Task: estimate the PET-OMAD-S (machine-learned potential) result for Ga3AsTe3 (R3m).
Answer: lowest optical-branch frequency at the BZ center (negative for an imaginary mode) -35.91 cm-1

Task: estimate the WC result for H-type lanthanum disilicate (P-1).
Answer: calculated min. direct gap 4.712 eV

Q: What does PET-OMat-S (machine-learned potential) give for Ru7IrNi2 (P3m1)?
A: The Voigt–Reuss–Hill shear modulus is 140.9 GPa, the Hill Young's modulus EH is 361.2 GPa, the elastic stiffness coefficient c11 is 485.2 GPa, the elastic stiffness coefficient c12 is 177.2 GPa, the elastic stiffness coefficient c13 is 160.9 GPa and the elastic stiffness coefficient c33 is 510.1 GPa.

Task: estimate the HSE06 hybrid DFT result for SrTa2P2O11 (Cm).
Answer: calculated min. direct gap 4.595 eV

Task: estimate the HSE06 hybrid DFT result for MgCd5S5Se (P3m1).
Answer: calculated min. direct gap 1.916 eV

Q: What does DFT (PBEsol) give for FeCo3Pt3 (Cm)?
A: The average nearest-neighbor distance at the 12-coordinate Pt site is 2.656 Å.

Task: estimate the r2SCAN meta-GGA result for IrCu3Al4 (Cmmm).
Answer: average volume per atom 13.0 Å^3/atom

Task: estimate the DFT-LDA result for Fe5GaPb2 (I4/mmm).
Answer: net magnetic moment μ 1.54 Bohr magnetons per atom

Task: estimate the r2SCAN meta-GGA result for CsRbK2Sr4Bi4 (I4mm) (+0.8% biaxial strain in the (001) plane).
Answer: conduction-band effective mass 0.19 mₑ

Q: What does DFT (PBEsol) give for Ta3PdAu2Zn6 (Cmmm) (remark: without LO-TO splitting)?
A: The highest phonon wavenumber at q = 0 (without LO–TO splitting) is 204 cm-1.

Task: estimate the MS1 result for Ir2AlB (Cmcm) (on the lattice of Ir2GaB).
Answer: calculated Eg 0.00 eV

Q: What does r2SCAN meta-GGA give for InSnSb (F-43m)?
A: The D(E) averaged from about 0.2 eV below to about 0.2 eV above EF is 0.659 states/eV per atom and the Fermi-surface average of vF is 9.507 10⁵ m/s.

Q: What does PBEsol+DMFT give for Sr2CuP2O8 (C2/m)?
A: The calculated Eg is 3.53 eV.

Q: What does r2SCAN meta-GGA give for MgLa2FeO6 (C2/m) (at 2 GPa)?
A: The net magnetic moment μ is 0.20 Bohr magnetons per atom.

Q: What does r2SCAN meta-GGA give for ZrHf2Al4 (I4/mmm) (on the lattice of ZrTa2Al4)?
A: The D(E) averaged from about 0.2 eV below to about 0.2 eV above EF is 0.541 states/eV per atom.

Task: estimate the DFT (PBEsol) result for icosahedral boron arsenide (B6As) (+1.5% shear strain between [0001] and [11-20]).
Answer: energy difference ΔE with respect to the unstrained lattice 1.128 meV per atom and shear stress τ 2.622 GPa

Task: estimate the HSE06 hybrid DFT result for CaPb2Br6 (R-3m).
Answer: calculated Eg 3.52 eV

Task: estimate the PET-OMat-S (machine-learned potential) result for Ta4W5 (C2/m) (remark: without LO-TO splitting).
Answer: highest phonon wavenumber at q = 0 (without LO–TO splitting) 190 cm-1

Q: What does HSE06 hybrid DFT give for Ti2ZrMoSe8 (P2/m) (remark: doubtful: it includes the strain energy of another functional's geometry)?
A: The heat of formation is -1.09 eV atom⁻¹.

Task: estimate the DFT (PBEsol) result for TaVNi12In2 (I4/mmm).
Answer: D(E) averaged from about 0.4 eV below to about 0.4 eV above EF 0.567 states/eV per atom

Q: What does SOGGA give for KAlTe2 (P4_2/m) (-3% biaxial strain in the (001) plane)?
A: The average volume per atom is 43.5 Å^3/atom.

Q: What does MS-B86bl give for Zr4NO (P-42_1m)?
A: The D(E) averaged from about 0.4 eV below to about 0.4 eV above EF is 0.473 states/eV per atom.

Task: estimate the GLLB-SC result for SiSn (P3m1) (-2.25% biaxial strain in the (0001) plane).
Answer: conduction-band effective mass 0.30 mₑ

Q: What does r2SCAN meta-GGA give for ScV2 (P6/mmm)?
A: The elastic stiffness coefficient c13 is 73.73 GPa, the elastic stiffness coefficient c33 is 200.8 GPa, the elastic stiffness coefficient c44 is 44.19 GPa, the VRH Poisson's ratio is 0.320, the polycrystalline longitudinal sound velocity is 6.201 km s⁻¹ and the transverse sound velocity vt of the polycrystalline aggregate is 3.192 km s⁻¹.

Q: What does r2SCAN meta-GGA give for wolframite-type indium vanadate (-1% biaxial strain in the (100) plane)?
A: The mh* (harmonic average over directions) is 1.240 mₑ, the energy difference ΔE with respect to the unstrained lattice is 2.006 meV per atom and the direction-averaged in-plane stress σip (positive for tension) is -2.651 GPa.

Q: What does r2SCAN meta-GGA give for Al3Cu4 (I4/mmm) (+0.5% uniaxial strain along [001])?
A: The average volume per atom is 12.8 Å^3/atom.

Q: What does r2SCAN meta-GGA give for Hg2SiSe4 (I-42m)?
A: The elastic stiffness coefficient c13 is 28.47 GPa, the elastic stiffness coefficient c33 is 44.65 GPa, the elastic stiffness coefficient c44 is 21.10 GPa, the VRH Poisson's ratio is 0.311, the polycrystalline longitudinal sound velocity is 2.809 km s⁻¹ and the transverse sound velocity vt of the polycrystalline aggregate is 1.470 km s⁻¹.

Task: estimate the DFT (PBEsol) result for Sn3Ge5S8 (Cm).
Answer: average nearest-neighbor distance at the 6-coordinate S site 2.758 Å

Q: What does r2SCAN meta-GGA give for GaSc2N3 (Cmcm) (-1.5% biaxial strain in the (100) plane)?
A: The unit-cell edge length a is 3.611 Å, the lattice parameter b is 18.72 Å, the unit cell dimension c is 4.435 Å, the crystal density is 4.469 g/cm3, the mean nearest-neighbor separation is 2.039 Å and the distance from gallium to the closest atom in its first coordination shell is 1.928 Å.

Q: What does optB86b-vdW give for lead hafnate (P4mm)?
A: The mh* (harmonic average over directions) is 0.577 mₑ.

Q: What does r2SCAN meta-GGA give for In3NAs2 (P3m1)?
A: The crystal density is 5.888 g/cm3, the mean nearest-neighbor separation is 2.406 Å, the unit-cell edge length a is 4.053 Å, the unit cell dimension c is 20.15 Å and the first-shell ⟨d⟩ at the In site is 2.480 Å.

Task: estimate the DFT (PBEsol) result for TiMo5Ir2 (P-4m2) (+1.5% uniaxial strain along [100]).
Answer: calculated Eg 0.00 eV